Crystal & Symmetry & Case & Theory & Remark & Result \\
\hline
TiAu$_2$Al & Fm$\bar{3}$m, #225 & - & GGA-PBEsol & - & DOS near E$_F$ (about ±0.4 eV) 0.668 states/eV per atom \\
LaInO & P4/nmm & - & r²SCAN+rVV10 & - & DOS near E$_F$ (about ±0.4 eV) 0.418 states/eV per atom \\
ZrTi2N & Cmmm & Sn substituting for Ti, 1 in 18 & GAM & - & DOS near E$_F$ (about ±0.4 eV) 0.632 states/eV per atom \\
WTiMo2Se7S & P1 & far pair & r²SCAN+D3(BJ) & - & DOS near E$_F$ (about ±0.4 eV) 0.327 states/eV per atom \\
Na$_2$MoCl$_4$F$_2$ & C2/m, #12 & - & LDA & - & DOS near E$_F$ (about ±0.4 eV) 0.372 states/eV per atom; spin polarization near the Fermi level 95.31 %; max. atomic spin moment m$_s$ 1.571 μB \\
RuRhCoAl3 & P3m1 & Si substituting for Al (next to 6 Al, 3 Co, 2 Rh and 3 Ru), 1 in 18 & GGA-PBEsol & - & DOS near E$_F$ (about ±0.4 eV) 0.267 states/eV per atom \\
Y4Rh3Pd & P4/mmm & Ni substituting for Rh (site 3 of 3), 1 in 12 & r²SCAN & - & DOS near E$_F$ (about ±0.4 eV) 0.509 states/eV per atom \\
MoSn2O6 & P42/mnm & - & LDA & - & DOS near E$_F$ (about ±0.4 eV) 0.392 states/eV per atom; spin polarization near the Fermi level 25.08 %; max. atomic spin moment m$_s$ 0.852 μB \\
Mg6InAl & P4/mmm & Ag substituting for Mg (next to 2 Al, 2 In and 8 Mg), 16.7% Ag & GGA-PBEsol & - & DOS near E$_F$ (about ±0.4 eV) 0.394 states/eV per atom \\
dizirconium silicide & I4/mcm, #140 & zirconium-site niobium, on 1 of 16 sublattice sites & rVV10 & - & DOS near E$_F$ (about ±0.4 eV) 0.565 states/eV per atom \\
ScZrTi2P2 & I4mm & B substituting for P (next to 4 Sc, 4 Ti and 1 Zr), 1 in 10 & GGA-PBEsol & - & DOS near E$_F$ (about ±0.4 eV) 0.779 states/eV per atom \\
Mg$_3$Y$_2$Co$_2$ & Cmmm, #65 & neutral antisite yttrium on the cobalt sublattice, calculated in a cell of 35 atoms & r²SCAN & - & DOS near E$_F$ (about ±0.4 eV) 0.637 states/eV per atom; spin polarization near the Fermi level -8.58 %; total magnetization of the cell 6.904 μB; max. atomic spin moment m$_s$ 1.501 μB \\
HfTi$_2$Cu$_3$Ga$_3$ & Amm2, #38 & - & r²SCAN & - & DOS near E$_F$ (about ±0.4 eV) 0.470 states/eV per atom; excess enthalpy over a mechanical mixture of P$\bar{6}$2m HfCuGa and P$\bar{6}$2m TiCuGa 4.269 meV per atom \\
rock-salt cadmium(II) oxide & - & - & r²SCAN & doubtful: the average over energy may be far from the value at the Fermi level itself, and can even change the other way & DOS near E$_F$ (about ±0.4 eV) 0.147 states/eV per atom \\
LaNi$_2$Si$_2$ & P4/nmm, #129 & - & HSE & - & DOS near E$_F$ (about ±0.4 eV) 0.462 states/eV per atom \\
C15 NbCo2 & Fd-3m & - & r²SCAN & - & DOS near E$_F$ (about ±0.4 eV) 1.434 states/eV per atom \\
SrPdInGa$_3$ & Cmcm, #63 & - & GGA-PBEsol & - & DOS near E$_F$ (about ±0.4 eV) 0.360 states/eV per atom; isotropic shear modulus μ (Hill approximation) 32.89 GPa; VRH-averaged elastic modulus E 83.93 GPa; max. Γ phonon freq. (computed cell) 218.6 cm^-1; isotropic Poisson ratio (VRH) 0.276; v$_L$ (polycrystal) 3.887 km/s \\
Y$_2$Ir$_3$Ga & P6$_3$/mmc, #194 & neutral antisite yttrium on the iridium sublattice, calculated in a cell of 36 atoms & r²SCAN & - & DOS near E$_F$ (about ±0.4 eV) 0.589 states/eV per atom \\
PdPtNi$_3$GeSi$_3$ & Pm, #6 & - & r²SCAN & - & DOS near E$_F$ (about ±0.4 eV) 0.348 states/eV per atom; excess enthalpy over a mechanical mixture of Amm2 Pd$_2$Ni$_3$GeSi$_3$ and Amm2 Pt$_2$Ni$_3$GeSi$_3$ -4.794 meV per atom \\
LaAl$_4$ & I4/mmm, #139 & neutral vacancy on the aluminum sublattice (5-fold site), calculated in a cell of 25 atoms & r²SCAN+rVV10 & - & DOS near E$_F$ (about ±0.4 eV) 0.424 states/eV per atom \\
dihafnium silicide & I4/mcm, #140 & - & mBEEF & - & DOS near E$_F$ (about ±0.4 eV) 0.434 states/eV per atom \\
Hf2TiC3 & P-3m1 & B substituting for C (site 3 of 4), 1 in 24 & r²SCAN & - & DOS near E$_F$ (about ±0.4 eV) 0.150 states/eV per atom \\
MnPd14Cu & P4/mmm & - & LDA & - & DOS near E$_F$ (about ±0.4 eV) 1.429 states/eV per atom; spin polarization near the Fermi level 5.73 %; max. atomic spin moment m$_s$ 3.967 μB \\
Hf3Ti2Se9Te & P3m1 & Nb substituting for Hf (site 1 of 3), 1 in 9 & r²SCAN+D3(BJ) & - & DOS near E$_F$ (about ±0.4 eV) 0.282 states/eV per atom \\
ordered Ge$_{0.4}$Si$_{0.6}$C & P1, #1 & - & GGA-PBEsol & - & DOS near E$_F$ (about ±0.4 eV) 0.143 states/eV per atom \\
rock-salt TiN & Fm-3m & Sc substituting for Ti, 3.7% Sc & GGA-PBEsol & - & DOS near E$_F$ (about ±0.4 eV) 0.390 states/eV per atom \\
Zr$_5$Ge$_4$ & P6$_3$/mcm, #193 & zirconium-site titanium (7-fold site), on 1 of 20 sublattice sites & vdW-DF3-opt2 & - & DOS near E$_F$ (about ±0.4 eV) 0.546 states/eV per atom \\
NbVC & P3m1, #156 & carbon-site germanium (next to 6 V), on 1 of 12 sublattice sites & r²SCAN & - & DOS near E$_F$ (about ±0.4 eV) 0.586 states/eV per atom \\
ordered InTe$_{0.4}$Se$_{0.2}$S$_{0.4}$ & C2/m, #12 & neutral interstitial sulfur, calculated in a cell of 30 atoms & r²SCAN+SOC & - & DOS near E$_F$ (about ±0.4 eV) 0.318 states/eV per atom \\
TlMnVBr$_6$ & P312, #149 & neutral vacancy on the bromine sublattice, calculated in a cell of 27 atoms & r²SCAN+rVV10 & - & DOS near E$_F$ (about ±0.4 eV) 0.231 states/eV per atom; spin polarization near the Fermi level 100 %; total magnetization of the cell 22 μB; max. atomic spin moment m$_s$ 4.586 μB \\
MgInBi & Pnma & - & r²SCAN+SOC & - & DOS near E$_F$ (about ±0.4 eV) 0.242 states/eV per atom \\
TiTa2VSi8 & C2 & neutral Ti-on-Si antisite (next to 2 Si, 4 Ta and 2 V), 36-atom cell & rev-vdW-DF2 & - & DOS near E$_F$ (about ±0.4 eV) 0.466 states/eV per atom \\